DFT results

WSSe, sheet, +1.5% biaxial strain in its plane by MS2 (remark: doubtful) => electron affinity (EA) 4.35 eV
Sb$_2$Se$_2$Te, 2D form by HSE (remark: doubtful) => electron affinity (EA) 4.24 eV
ZrPtS4, sheet, +1.6% uniaxial strain along a shortest lattice vector by GGA-PBEsol => electron affinity (EA) 5.33 eV
cadmium dibromide, 2D form by DFT-LDA => electron affinity (EA) 4.11 eV
indium(II) selenide, 2D form, biaxial in-plane strain ε = +1% by PBE0@PBE => electron affinity (EA) 4.19 eV
platinum ditelluride, 2D form by HSE => electron affinity (EA) 3.96 eV
lead(IV) fluoride, 2D form by r2SCAN+SOC => electron affinity (EA) 7.51 eV
lead diiodide, 2D form by GGA-PBE => electron affinity (EA) 3.95 eV
gallium monoselenide, 2D form, +1.5% uniaxial strain along the shortest lattice vector by HSE06@PBE => electron affinity (EA) 3.57 eV
GeSnS$_2$Se$_2$, 2D form, -2.4% uniaxial strain along the shortest lattice vector by DFT-LDA => electron affinity (EA) 5.83 eV
BiSbTe$_3$, 2D form by GGA-PBE => electron affinity (EA) 4.43 eV
PbAsSe, 2D form by revPBE => electron affinity (EA) 4.80 eV
germanium(II) telluride, 2D form by SCAN => electron affinity (EA) 3.51 eV
Pb$_2$SeS, 2D form by DFT-LDA => electron affinity (EA) 3.34 eV
LiFeI$_4$, 2D form by AM05 => electron affinity (EA) 5.42 eV
WMoTe$_4$, 2D form, biaxial in-plane strain ε = +1.6% by r²SCAN => electron affinity (EA) 4.05 eV
Bi2Te3, sheet by GGA-PBEsol => electron affinity (EA) 4.44 eV
diphosphorus triselenide, 2D form, -1% in-plane uniaxial strain perpendicular to the shortest lattice vector by r²SCAN => electron affinity (EA) 3.56 eV
copper difluoride, 2D form by r²SCAN => electron affinity (EA) 6.42 eV
molybdenum(IV) sulfide, 2D form by HSE06@PBE => electron affinity (EA) 3.69 eV
Ge$_4$P$_2$BrCl, 2D form by DFT-LDA (remark: doubtful) => electron affinity (EA) 4.46 eV
GeSb$_2$SeTe$_3$, 2D form by GGA-PBEsol (remark: doubtful) => electron affinity (EA) 5.04 eV
InSbSeTe$_2$, 2D form by GGA-PBE (remark: doubtful) => electron affinity (EA) 4.81 eV
Mo$_2$SSe$_3$, 2D form by GGA-PBEsol (remark: doubtful) => electron affinity (EA) 4.07 eV